First-principles data

| compound | symmetry | theory | closest C–H contact distance [Å] | closest B–N contact distance [Å] | closest Si–N contact distance [Å] | closest B–Cl contact distance [Å] | closest Si–Cl contact distance [Å] |
|---|---|---|---|---|---|---|---|
| monoclinic SiBCNH3Cl5 | P21/m, No. 11 | r2SCAN+rVV10 | 1.09 | 1.41 | 1.73 | 1.76 | 2.03 |